RuTiAl (I4mm), +2.25% shear strain between [110] and [001] | LAK | near-Fermi-level density of states (DOS, window half-width ≈ 0.2 eV): 0.369 states/eV per atom | mean Fermi speed: 2.817 10⁵ m/s | electron spin polarization in an energy window around E$_F$: 29.99 % | largest local magnetic moment (spin contribution): 0.630 μ_B
SnMoS4 (Cm), +4.5% biaxial strain in the (100) plane | hybrid DFT (HSE06) | near-Fermi-level density of states (DOS, window half-width ≈ 0.2 eV): 0.257 states/eV per atom
SrCaZn (P4/nmm) | DFT (LDA) | near-Fermi-level density of states (DOS, window half-width ≈ 0.2 eV): 1.222 states/eV per atom
TaNbAsP (Imm2) | DFT (LDA) | near-Fermi-level density of states (DOS, window half-width ≈ 0.2 eV): 0.144 states/eV per atom
TaTiC2 (P4/mmm) | hybrid DFT (HSE06) | near-Fermi-level density of states (DOS, window half-width ≈ 0.2 eV): 0.233 states/eV per atom | mean Fermi speed: 8.711 10⁵ m/s
tantalum monocarbide (Cmcm), on the lattice of TaB | WC | near-Fermi-level density of states (DOS, window half-width ≈ 0.2 eV): 0.491 states/eV per atom | mean Fermi speed: 6.369 10⁵ m/s
SrLaIr$_4$ (F$\bar{4}$3m) | HISS | near-Fermi-level density of states (DOS, window half-width ≈ 0.2 eV): 0.719 states/eV per atom
Sr2ScAlO6 (Fm-3m), on the lattice of Sr2TiAlO6 | TM | near-Fermi-level density of states (DOS, window half-width ≈ 0.2 eV): 0.748 states/eV per atom